First-principles data

DD-r²SCANH with spin-orbit coupling gives rhombohedral calcium hafnium titanium oxide (Ca2HfTiO6) [R3] a minimum direct energy gap less the fundamental gap with the dielectric-dependent hybrid DD-r²SCANH of 0.04 eV.

DD-r²SCANH with spin-orbit coupling gives cubic lead aluminum niobium oxide (Pb2AlNbO6) [Fm-3m] a minimum direct energy gap less the fundamental gap with the dielectric-dependent hybrid DD-r²SCANH of 0.00 eV.

DD-r²SCANH with spin-orbit coupling gives ZnTa2O6 [Pbcn] a minimum direct energy gap less the fundamental gap with the dielectric-dependent hybrid DD-r²SCANH of 0.10 eV.

DD-r²SCANH with spin-orbit coupling predicts that trigonal Mg7Zn2As2Te6 [P-3m1] has a minimum direct energy gap less the fundamental gap with the dielectric-dependent hybrid DD-r²SCANH of 0.20 eV.

DD-r²SCANH predicts that calcium oxide (CaO) has a minimum direct energy gap less the fundamental gap with the dielectric-dependent hybrid DD-r²SCANH of 0.43 eV.

DD-r²SCANH with spin-orbit coupling predicts that monoclinic SrHfGe2O7 [C2] has a minimum direct energy gap less the fundamental gap with the dielectric-dependent hybrid DD-r²SCANH of 0.00 eV.

DD-r²SCANH with spin-orbit coupling predicts that tetragonal inverse spinel Mg2SnO4 has a minimum direct energy gap less the fundamental gap with the dielectric-dependent hybrid DD-r²SCANH of 0.09 eV.

DD-r²SCANH with spin-orbit coupling predicts that hexagonal TlGa2(BO3)3 [P-62c] has a minimum direct energy gap less the fundamental gap with the dielectric-dependent hybrid DD-r²SCANH of 0.35 eV.

DD-r²SCANH with spin-orbit coupling predicts that calcite-type GaBO3 has a minimum direct energy gap less the fundamental gap with the dielectric-dependent hybrid DD-r²SCANH of 0.00 eV.

DD-r²SCANH with spin-orbit coupling predicts that orthorhombic indium gallium fluoride (InGaF4) [Pnma] has a minimum direct energy gap less the fundamental gap with the dielectric-dependent hybrid DD-r²SCANH of 0.00 eV.

DD-r²SCANH with spin-orbit coupling predicts that coccinite (HgI2) has a minimum direct energy gap less the fundamental gap with the dielectric-dependent hybrid DD-r²SCANH of 0.00 eV.

DD-r²SCANH with spin-orbit coupling predicts that cubic BaZrO3 [Pm-3m] has a minimum direct energy gap less the fundamental gap with the dielectric-dependent hybrid DD-r²SCANH of 0.23 eV.

DD-r²SCANH gives orthorhombic B4ON3F [Pnma] a minimum direct energy gap less the fundamental gap with the dielectric-dependent hybrid DD-r²SCANH of 0.23 eV.

DD-r²SCANH with spin-orbit coupling gives triclinic As6S5 [P1] a minimum direct energy gap less the fundamental gap with the dielectric-dependent hybrid DD-r²SCANH of 0.12 eV.

DD-r²SCANH with spin-orbit coupling gives trigonal indium aluminum antimonide (InAl2Sb3) [P3m1] a minimum direct energy gap less the fundamental gap with the dielectric-dependent hybrid DD-r²SCANH of 0.02 eV.

DD-r²SCANH with spin-orbit coupling gives orthorhombic Al2TeO6 [Pbcn] a minimum direct energy gap less the fundamental gap with the dielectric-dependent hybrid DD-r²SCANH of 0.00 eV.